crystal & space group & system & functional & remark & result \\
\hline
adsorbed CH3CH2O on a ruthenium (0001) surface already covered with 1.3 ethylbenzene molecules per square nanometer & - & 1.59 nm² cell, PhEt: ethylbenzene & rev-vdW-DF2 & this method missed its lab check on clean surfaces; the clean surface's cell may differ in width & change in adsorption energy relative to the clean surface (positive = weaker binding) 0.18 eV \\
isolated Zn⁰–Au⁰ atom pair & - & lowest state found, head-on (180° c.m. scattering), c.m. energies & scalar-relativistic Hartree-Fock & not checked against measurements & r_min(E = 1 eV) 2.038 Å; r_min(E = 3 eV) 1.885 Å; r_min(E = 10 eV) 1.652 Å; r_min(E = 30 eV) 1.415 Å; r_min(E = 100 eV) 1.146 Å; r_min(E = 300 eV) 0.899 Å \\
the gas-phase dissociative ionization e⁻ + BCl(NH2)2 → BCl(NH2) + NH2⁺ + 2 e⁻ & - & - & r²SCAN-D4//ωB97X-D3(BJ) & not checked against measurements & Eth (thermochemical, 0 K) 16.26 eV \\
isolated Y⁰–Au⁰ atom pair & - & lowest electronic state found, relative to the separated-atom limit & scalar-relativistic r²SCAN & not checked against measurements & pair potential V(r) at r = 0.8 Å 672.3 eV; pair potential V(r) at r = 0.9 Å 406.9 eV; pair potential V(r) at r = 1 Å 250.1 eV; pair potential V(r) at r = 1.1 Å 156.4 eV; pair potential V(r) at r = 1.2 Å 99.03 eV; pair potential V(r) at r = 1.3 Å 63.09 eV \\
InGaZnO4 with an amorphous structure & - & O atom (bonded to 3 In; 2.87 Å from the defect) at interstitial H (charge -1; as H on metal; nearest metals Ga at 1.7 Å, Zn at 1.8 Å, Ga at 2.9 Å, Zn at 2.9 Å and Ga at 3.2 Å) & HSE06 on r²SCAN geometries & such values missed their lab check; a learned potential made the glass; usually not the lowest form at this charge & NQCC C_Q for ¹⁷O 5.16 MHz \\
ZrNiSi & Pnma & relaxed using the r2SCAN functional, b the shortest axis and c the longest & PBEsol + Boltzmann transport with a constant mean free path & the same calculation in r2SCAN missed its lab check & ordinary low-field Hall coefficient RH for B ∥ a at 295 K (negative for electrons) -92.8 ×10⁻¹⁰ m³/C; ordinary low-field Hall coefficient RH for B ∥ b at 295 K (negative for electrons) -7.56 ×10⁻¹⁰ m³/C; 295 K low-field ordinary Hall coefficient (B along c, electrons negative, holes positive) 36.1 ×10⁻¹⁰ m³/C; ordinary ⟨RH⟩ (295 K, B → 0, orientation average) -21.4 ×10⁻¹⁰ m³/C \\
a-HfO2 between two Ti3AlC(001) contacts & - & Al atom (bonded to 12 Ti at 2.84 to 3.14 Å; 4.1 Å into the electrode from the electrode's outer plane) in a stack & PBEsol ΔSCF on r²SCAN geometries & atoms' shifts narrowly missed their lab check; one small model of the interface; the stack's own moments are left out; the frozen core made Al's shifts 12% off in test molecules & ΔBE (Al 2p, vs. electrode-interior mean) 0.00 eV; initial-state Al 2p binding-energy shift with respect to the average line position in the electrode interior 0.00 eV; final-state (screening) contribution to the Al 2p binding-energy shift, referenced to the electrode-interior average 0.00 eV \\
a-InGaZnO (In:Ga:Zn = 10:1:1) & - & In atom (with a share of the trapped electrons; neighbours O at 2.11, 2.11, 2.14 and 2.33 Å; nearest metal In at 3.01 Å; 2.08 Å from the defect) at an O vacancy (charge 0; the missing O was bonded to 4 In; nearest metals In at 1.9 Å, In at 2.1 Å, In at 2.3 Å, In at 2.3 Å and In at 3.4 Å) & r2SCAN & a learned potential made the glass & sphere-projected s population difference for the same atom (defective minus defect-free) 0.06 \\
Ni & Fm-3m & Zn on Ni's site & PBEsol & the same calculation in RPBE missed its lab check & relaxation volume ΔV_rel 1.9 Å3; rate of change of formation energy with (111) in-plane biaxial tensile strain -38 meV/%; slope of defect formation energy vs. axial tensile strain, uniaxial stress in the [100] direction -7 meV/% \\
reaction Al(CH3CH(CH2)CH3)2(EtCp)* → Al(CH3CH(CH2)CH3)2* + (EtCp)* on Al/Ir-terminated IrAl(110) & - & - & harmonic transition-state theory on r²SCAN+rVV10//rev-vdW-DF2 & the same calculation in rev-vdW-DF2 missed its lab check on barriers; no saddle was found on the path & 200 °C forward rate constant, log10(k/s⁻¹) 6.1; 300 °C forward rate constant, log10(k/s⁻¹) 7.7; 400 °C forward rate constant, log10(k/s⁻¹) 8.8; common logarithm of the rate constant of the back reaction in s⁻¹ per site, at 300 °C and unit coverages 6.0; log10 of the reaction probability per incident gas molecule at 300 °C 0.0 \\
α-cristobalite SiO2(101) surface with 4.9 single silanol groups/nm² & - & reaction O-Si(OEt)3* + H → O-Si(OEt)2(OCHMe)* + H2 (hydrogen abstraction by a radical; following O-H* + Si(OEt)4 → O-Si(OEt)3* + EtOH; the grafted Si is bonded to one O of the surface), slab area 1.63 nm² per cell & transition-state theory on HSE06-D3(BJ)//r²SCAN+rVV10 with a CCSD(T) cluster correction & not checked against measurements & log10(r/s⁻¹) per free site from the gas at 1 Torr and 100 °C 1.4; log10(r/s⁻¹) per free site from the gas at 1 Torr and 200 °C 2.4; log10(r/s⁻¹) per free site from the gas at 1 Torr and 300 °C 3.0; log10(r/s⁻¹) per free site from the gas at 1 Torr and 400 °C 3.4 \\
bare Si(100) p(2×2) surface with tilted dimers & - & Sn atom (in Cl2Sn; bonded to 2 Cl, and to Si of the surface) of reacted SnCl4 (split into Cl2Sn (on Si) and 2 × Cl (on Si)), adsorption density 0.85 nm⁻² & r²SCAN on r²SCAN+rVV10 geometries & other products may be lower & ground-state Bader charge of Sn 0.89 e \\
AlBrCl* ⟶ AlBr* + Cl* at the Al-terminated (110) facet of γ-phase TiAl & - & - & rev-vdW-DF2 & - & Al-Cl bond length in the transition state (breaking bond) 3.39 Å; imaginary frequency of the transition state (magnitude, rigid slab) 49 1/cm; transition-state net Bader charge of the adsorbate -1.11 e; ΔE_ZPE‡ for the forward reaction -0.01 eV \\
monoclinic hafnium dioxide & P21/c & Ta interstitial defect, charge +2, spin 1/2, about C1 symmetry, nucleus: Hf with 7 O at 2.11 to 2.24 Å and 1 Ta at 2.76 Å, 2.76 Å from the atom with the most spin & HSE06 & - & site spin magnetisation (Voronoi-cell integration) 0.177 electrons; s-orbital spin population in the atom's PAW sphere 0.002 electrons; p-projected spin magnetization within the atom's PAW sphere 0.006 electrons; d-orbital spin population in the atom's PAW sphere 0.131 electrons \\
monoclinic gallia & - & N at the O position, O site (CN = 3, 2 tetrahedral Ga neighbors), Q = +1, N off-site after relaxation, w/o free-carrier scattering, defect conc. 1E20/cm3, directional avg. & HSE06 (partly with r²SCAN force constants) + T-matrix and Boltzmann transport & the same calculation in r2SCAN missed its lab check on dopants that give free carriers; the defect's scattering is probably a little low & lattice thermal conductivity κL at 300 K including only the force-constant perturbation of the defect 14.7 W m-1 K-1 \\
Al2O3 on Al0.25Ga0.75N(0001) & - & O atom (bonded to 3 Al at 1.72 to 1.93 Å; 3.0 Å from the defect's centre; 5.4 Å into the amorphous Al2O3 from the interface at the Ga face (0001) of Al0.25Ga0.75N) at an O vacancy (charge +2; 4.8 Å into the amorphous Al2O3 from the interface at the Ga face (0001) of Al0.25Ga0.75N) in a stack & HSE06 & one small model of the interface; the glass has partly ordered; includes a wider rearrangement of the stack & IAO atomic charge of oxygen in the electronic ground state -0.88 e \\
hydroxylated anatase TiO2(001), with 4.7 terminal OH per nm² & - & reaction O-H* + AlMe3 → O-AlMe2* + CH4 (first ligand exchange), 1.28 nm² cell & transition-state theory on HSE06-D3(BJ)//r²SCAN+rVV10 & r2SCAN+rVV10 missed its lab check on barriers & log10(k/s⁻¹) from the adsorbed state at 100 °C 8.3; log10(k/s⁻¹) from the adsorbed state at 200 °C 9.2; log10(k/s⁻¹) from the adsorbed state at 300 °C 9.8; log10(k/s⁻¹) from the adsorbed state at 400 °C 10.2 \\
the reaction Al(CH3CH(CH2)CH3)* + H* → Al* + CH3CH(CH3)CH3* on Al-terminated θ-CuAl2(001) & - & - & optB88-vdW//rev-vdW-DF2 & the same calculation in rev-vdW-DF2 missed its lab check; a lower minimum lies just before the saddle & activation energy Ea (reference: reactants adsorbed separately) 1.33 eV \\
Si-Si bond hydrolysis (Si cluster model: Si(SiH3)(OH)2-SiH3, assisting ion: F⁻, solvent: water) & - & 3 additional explicit H₂O, etchant at 1 mol L⁻¹, associative reaction path & DLPNO-CCSD(T)/CBS//B3LYP-D4 plus ωB97M-V/SMD solvation & this method missed its lab check; the change with temperature is unreliable & log10 of the Eyring rate constant per bond (s⁻¹) at 80 °C and 1 M etchant -0.3 \\
amorphous Ru50Zr50 & - & without spin, neighbours within 0.45 Å of the summed covalent radii & r2SCAN & a learned potential made the glass & Ru-Ru partial coordination number 4.16; average first-shell coordination of Ru by Zr 7.17; average first-shell coordination of Zr by Ru 7.17; Zr-Zr partial coordination number 7.27 \\
layer of carbon (2.8 atoms/nm²) sandwiched between two (110) surfaces of C11b-type MoSi2 & - & sequence from the lowest layer up, close-packed atomic rows parallel to each other & r2SCAN & an idealized interface & net charge per unit area of the C from Bader analysis -5.2 e/nm² \\
180° domain boundary on (31-40) in wurtzite InN & - & kinked IDB*, kink spacing 3½ cells, migrating by kink motion, -4% biaxial strain perpendicular to the polar axis & r²SCAN+rVV10 & this method missed its lab check; one structure has almost no gap & expansion across the domain wall 7 pm \\
adsorbed CH2 on NiAl(110) (mixed Al/Ni termination, CH3 precoverage 5.3 nm⁻²) & - & cell cross-section 0.94 nm^2 & rev-vdW-DF2 & - & net QTAIM charge on the adsorbate -1.16 e; work function shift upon adsorption 0.03 eV; top harmonic vibrational frequency of the adsorbed species 2974 1/cm \\
amorphous In-Ga-Zn oxide (In:Ga:Zn = 3:1:2) & - & Zn atom (neighbours O at 1.96, 1.96, 1.98 and 2.08 Å; nearest metal In at 2.88 Å; 2.36 Å from the defect) at interstitial H (charge +1; as a hydroxyl; nearest metals Zn at 2.3 Å, Zn at 2.4 Å, In at 2.6 Å, In at 2.6 Å and In at 2.8 Å) & LAK on r²SCAN geometries & such values missed their lab check; a learned potential made the glass & electric quadrupole interaction constant C_Q(⁶⁷Zn) -20.3 MHz; EFG asymmetry parameter η 0.68 \\
a-InGaZnO (In:Ga:Zn = 1:4:1) with one O atom replaced by Cl & - & O site, d(Ga–O) = 1.83, 1.92, 2.15 Å in the defect-free cell & HISS & a learned potential made the glass; not checked against measurements; one site in one model & energy of the oxygen vacancy filling reaction with half a molecule of Cl2 (defect charge 0 unfilled and +1 filled, Fermi level at the conduction band minimum, negative if favoured) -1.32 eV; energy of the oxygen vacancy filling reaction with half a molecule of Cl2 (defect charge +2 unfilled and +1 filled, Fermi level at the conduction band minimum, negative if favoured) -2.40 eV \\
OH-terminated amorphous Ta2O5 (4.7 OH nm⁻²) & - & reaction Ru(tmm)(CO)3 → Ru(tmm)(CO)2* + CO (Ru(tmm)(CO)3 = tricarbonyl(trimethylenemethane)ruthenium), in-plane cell area 1.27 nm², pressure of the gas 10 Pa & transition-state theory on HSE06-D3(BJ)//r²SCAN+rVV10 & r2SCAN+rVV10 missed its lab check on sticking probabilities; one patch of a glass that a learned potential made; the slab has a lower form & log10 of the net rate per site in s⁻¹ at 150 °C, for this reaction in the absence of competing ones -9.2; log10 of the net rate per site in s⁻¹ at 250 °C, for this reaction in the absence of competing ones -7.6; log10 of the net rate per site in s⁻¹ at 350 °C, for this reaction in the absence of competing ones -6.5; log10 of the net rate per site in s⁻¹ at 450 °C, for this reaction in the absence of competing ones -5.7 \\
CdTe (cadmium telluride) & F-43m & Hg substituting for Cd at the (111) coherent twin boundary, rotational twin, defect charge q = 0 & r2SCAN & not checked against measurements & segregation energy at the site closest to the fault plane (negative = bound) 0.002 eV; ΔE_seg (most favorable site near the fault, negative = segregation favored) 0.001 eV; change in fault energy per 1% of sites, estimated for a dilute random solid solution 0.1 mJ/m² \\
CH2CHCHCH(a) → CHCHCHCH(a) + H(a) on the Mo(110) facet & - & - & rev-vdW-DF2 & this method missed its lab check & activation energy from the adsorbed reactant 0.30 eV \\
pristine Cu(111) & - & ordered monolayer of the phosphonic acid C11H26NO3P (R-PO(OH)2 → RPO3H* + ½ H2, R = 11-aminoundecyl), 5.21 molecules/nm², 2 per cell & optB88-vdW on rev-vdW-DF2 geometries & not checked against measurements & ΔE_rxn per molecule (vs uncoated surface + gas, negative if favourable) -2.79 eV \\
gaseous CF2BrI & - & name: bromodifluoroiodomethane & ωB97X-D3(BJ) & - & vibrational zero-point energy 0.318 eV; ω_min (harmonic) 141 1/cm; maximum harmonic vibrational wavenumber 1162 1/cm \\
WSi2 & I4/mmm & Pd on W's site at the stacking fault on (110), with a shift of 1/4[1-11] & PBEsol on r²SCAN geometries & not checked against measurements & segregation energy at the site closest to the fault plane (negative = bound) 0.461 eV; ΔE_seg (most favorable site near the fault, negative = segregation favored) -0.253 eV \\
reaction TiCpCl* → Ti(Cp)* + Cl* on N/Ti-terminated TiN(100) & - & - & optB88-vdW//rev-vdW-DF2 & the same calculation in rev-vdW-DF2 missed its lab check & activation energy from the adsorbed reactant 1.45 eV \\